PbMg2I6 in P-3m1 / r²SCAN+rVV10 (remark: without LO-TO splitting) / maximum zone-center phonon frequency (no LO-TO splitting) 275 cm^-1
Ba2CuO2I in Pmmn / r²SCAN+rVV10 (remark: without LO-TO splitting) / maximum zone-center phonon frequency (no LO-TO splitting) 666 cm^-1
Rb3WO4F in I4/mcm / DFT (r2SCAN) (remark: without LO-TO splitting) / maximum zone-center phonon frequency (no LO-TO splitting) 945 cm^-1
ScGaO3 in P63/mmc / DFT (r2SCAN) (remark: without LO-TO splitting) / maximum zone-center phonon frequency (no LO-TO splitting) 692 cm^-1
InSn2TaO8 in C2/m / DFT (r2SCAN) (remark: without LO-TO splitting) / maximum zone-center phonon frequency (no LO-TO splitting) 820 cm^-1
LiSiBO4 in R3 / DFT (r2SCAN) (remark: without LO-TO splitting) / maximum zone-center phonon frequency (no LO-TO splitting) 1158 cm^-1
Li2BaCaH6 in P4/mmm / DFT (r2SCAN) (remark: without LO-TO splitting) / maximum zone-center phonon frequency (no LO-TO splitting) 1389 cm^-1
NaLuO2 in C2/c / DFT (r2SCAN) (remark: without LO-TO splitting) / maximum zone-center phonon frequency (no LO-TO splitting) 565 cm^-1
Li2PdCl6 in R-3 / HSE06+D3 (remark: without LO-TO splitting) / maximum zone-center phonon frequency (no LO-TO splitting) 377 cm^-1
LiPbF3 in Pm-3m / DFT (r2SCAN) (remark: without LO-TO splitting) / maximum zone-center phonon frequency (no LO-TO splitting) 457 cm^-1
Lu2HfO5 in Imm2 / DFT (r2SCAN) (remark: without LO-TO splitting) / maximum zone-center phonon frequency (no LO-TO splitting) 655 cm^-1